With HSE06 hybrid DFT, we obtain for Ba2LaTaO6 (R-3) (-0.5% biaxial strain in the (11-20) plane) (remark: doubtful: the cells may differ in a second way, such as a distortion that only some of them made, so their differences needn't come from the stated change) a shortest distance from Ba to its first shell of neighbours of 2.694 Å, a longest distance from Ba to its first shell of neighbours of 2.755 Å and a strain normal to the (11-20) plane of 0.497 %.
Calculations on Gd₂BaSe₃ (C2/m, No. 12) with DFT (PBEsol) yield a shortest distance from Ba to its first shell of neighbours of 3.189 Å and a longest distance from Ba to its first shell of neighbours of 3.191 Å.
Calculations on Ba2BiTaO6 (R-3) with HSE06 hybrid DFT (remark: doubtful: the cell's symmetry or starting geometry may have kept it from a lower structure) yield a shortest distance from Ba to its first shell of neighbours of 2.714 Å and a longest distance from Ba to its first shell of neighbours of 2.714 Å.
Calculations on Sn₂Ni₂SrBa (Cm, No. 8) with r2SCAN meta-GGA (remark: doubtful) yield a shortest distance from Ba to its first shell of neighbours of 2.975 Å and a longest distance from Ba to its first shell of neighbours of 2.975 Å.